Calculated properties

[r2SCAN+rVV10] Tl2ZnSnS4 in I-42m: mean Bader charge (Tl) = 0.63 e, mean Bader charge (Zn) = 0.94 e, mean Bader charge (Sn) = 1.57 e, mean Bader charge (S) = -0.94 e
[r²SCAN] Fe2Ga in Pnma: mean Bader charge (Fe) = 0.05 e, mean Bader charge (Ga) = -0.10 e
[r²SCAN] Y3PdPt2InSn2 in Amm2: mean Bader charge (Y) = 1.74 e, mean Bader charge (Pd) = -1.15 e, mean Bader charge (Pt) = -1.86 e, mean Bader charge (In) = -0.05 e, mean Bader charge (Sn) = -0.14 e
[r²SCAN] Fe3Pt5 in Ibam: mean Bader charge (Fe) = 0.91 e, mean Bader charge (Pt) = -0.55 e
[r²SCAN] Hf2Pd2Cu2InGa in P-4m2: mean Bader charge (Hf) = 1.64 e, mean Bader charge (Pd) = -1.20 e, mean Bader charge (Cu) = -0.51 e, mean Bader charge (In) = 0.08 e, mean Bader charge (Ga) = 0.06 e
[r2SCAN+rVV10] NbHTeS in R3m: mean Bader charge (Nb) = 1.66 e, mean Bader charge (H) = -0.45 e, mean Bader charge (Te) = -0.34 e, mean Bader charge (S) = -0.86 e
[r2SCAN+rVV10] La2Fe3 in P-3m1: mean Bader charge (La) = 0.77 e, mean Bader charge (Fe) = -0.51 e
[r2SCAN+rVV10] Ba2Ag3Sb5 in C2/c: mean Bader charge (Ba) = 1.34 e, mean Bader charge (Ag) = -0.27 e, mean Bader charge (Sb) = -0.38 e
[r²SCAN] Sc3AuC in I4/mcm: mean Bader charge (Sc) = 1.62 e, mean Bader charge (Au) = -2.53 e, mean Bader charge (C) = -2.33 e
[r2SCAN+rVV10] C12I4F6 in P21212: mean Bader charge (C) = 0.26 e, mean Bader charge (I) = 0.25 e, mean Bader charge (F) = -0.69 e
[r²SCAN] Ca2Au3ZnSn4 in P-4m2: mean Bader charge (Ca) = 1.46 e, mean Bader charge (Au) = -1.12 e, mean Bader charge (Zn) = 0.10 e, mean Bader charge (Sn) = 0.08 e
[r²SCAN] NaB3SeO7 in P21/c: mean Bader charge (Na) = 0.91 e, mean Bader charge (B) = 2.43 e, mean Bader charge (Se) = 2.06 e, mean Bader charge (O) = -1.47 e